{"compound": "gaseous MoCl3(OMe)", "system": "name: trichloro(methoxo)molybdenum", "method": "ωB97X-D3(BJ)", "energy of zero-point vibrations [eV]": 1.248}
{"compound": "gaseous TiCl4(NMe3)⁺", "system": "doublet, in loosely held pieces, cation of: tetrachloro(trimethylamine)titanium", "method": "ωB97X-D3(BJ)", "energy of zero-point vibrations [eV]": 3.443}
{"compound": "gaseous COCl2", "system": "name: carbonyl chloride", "method": "ωB97X-D3(BJ)", "energy of zero-point vibrations [eV]": 0.295}
{"compound": "gaseous CH2FBr⁺", "system": "doublet, cation of: bromofluoromethane", "method": "ωB97X-D3(BJ)", "energy of zero-point vibrations [eV]": 0.792, "lowest harmonic vibrational frequency [cm⁻¹]": 272, "highest harmonic vibrational frequency [cm⁻¹]": 3109}